Calculated properties

r2SCAN run on CsNaMnCl4Br2 (space group I-4m2) finished: total magnetic moment per atom = 0.33 μ_B/atom
WC run on Sn₂ZnNiU₂ (space group No. 187), +3% (0001) biaxial strain, out-of-plane dimension fixed finished: total magnetic moment per atom = 0.89 μ_B/atom
PBEsol run on Mo3Co2Cu3 (space group R32), on the lattice of Mo3Rh2Cu3 finished: total magnetic moment per atom = 0.07 μ_B/atom
HSE06 run on CrSeBr (space group C2/m), spins 120° spiral finished: total magnetic moment per atom = 0.00 μ_B/atom
r2SCAN run on manganese ditelluride (space group No. 164) finished: total magnetic moment per atom = 1.05 μ_B/atom
HSE06 run on HfCrF₆ (space group No. 139), under an applied pressure of 3 GPa finished: total magnetic moment per atom = 0.50 μ_B/atom
HSE06 run on TiZnCu₂S₂Se₂ (space group No. 40) finished: total magnetic moment per atom = 0.04 μ_B/atom
BLYP run on Ni₃Pd₂PtCo₄ (space group No. 99) finished: total magnetic moment per atom = 0.98 μ_B/atom
r2SCAN+rVV10 run on 2H-vanadium(IV) sulfide (space group No. 194), [11̄00], [0001] shear strain component = +2.4% finished: total magnetic moment per atom = 0.32 μ_B/atom
PBEsol run on Cr₂Sc₂Pb₃As₂O₅ (space group No. 139) finished: total magnetic moment per atom = 0.00 μ_B/atom
PBEsol run on ScSmSi (space group No. 139), +2.4% (100) biaxial strain, out-of-plane dimension fixed finished: total magnetic moment per atom = 2.02 μ_B/atom
r2SCAN run on Fe₉Hf₂Sc (space group No. 166), (0001) biaxial strain, ε = +4.5% finished: total magnetic moment per atom = 1.53 μ_B/atom
SCAN run on Ni₂MnSc₂ (space group No. 71) (remark: not the ground state) finished: total magnetic moment per atom = 0.79 μ_B/atom
r2SCAN run on NiPd₂CoFe₄ (space group No. 139) finished: total magnetic moment per atom = 1.90 μ_B/atom
BEEF-vdW run on D019 InNi₃, under an applied pressure of 16 GPa finished: total magnetic moment per atom = 0.11 μ_B/atom
r2SCAN run on Sn₃Co₁₃ (space group No. 221) finished: total magnetic moment per atom = 1.36 μ_B/atom